WNi<sub>6</sub>Sn (P4/mmm) by DFT-r2SCAN => formation energy per atom -0.06 eV/atom
BiGaO<sub>2</sub>S (P4mm) by DFT-r2SCAN => formation energy per atom -1.35 eV/atom
TaNb<sub>3</sub>As<sub>4</sub> (C2) by DFT-PBEsol => formation energy per atom -0.72 eV/atom
LaNbO4 (I41/amd) by DFT-PBEsol => formation energy per atom -3.19 eV/atom
AgBSe<sub>2</sub> (C2/m) by DFT-HSE06 => formation energy per atom -0.09 eV/atom
IrPTe (Pca21) by DFT-PBEsol => formation energy per atom -0.55 eV/atom
RuCu<sub>4</sub>Al<sub>3</sub> (P3m1) by DFT-HSE06 (remark: doubtful: it includes the strain energy of another functional's geometry) => formation energy per atom -0.03 eV/atom
La3SnN (Imm2) by MACE-MPA-0 (machine-learned potential) => formation energy per atom -0.90 eV/atom